compound & system & method & remark & result \\
\hline
freestanding Hf$_{0.5}$Zr$_{0.5}$O$_2$ membrane with (011) faces and 8 cation layers, derived from the polar oIII polymorph (Pca2_1) & polar axis along c, alternating Hf and Zr planes, 4 H$_2$O adsorbed on each surface and 1 H⁺ transferred from the positive to the negative surface per 37 Å² cell & one-shot HSE06 on r2SCAN+rVV10 orbitals and geometries & not checked against measurements; some molecules are loosely bound and turn easily; sensitive to the arrangement of H; the k-mesh can miss a band edge & χ (P⁺ surface) 1.44 eV; electron affinity (EA) on the face with negative polarisation charge 1.25 eV \\
α-quartz SiO2(10-10) with 7.6 vicinal silanols per nm², after replacing 0.8 OH per nm² by F & A = 1.31 nm² per surface cell & HSE06//r2SCAN+rVV10 & - & E$_{VBM}$ − E$_{vac}$ for the upper half of the slab -9.34 eV; E$_{CBM}$ − E$_{vac}$ for the slab's top half -1.48 eV \\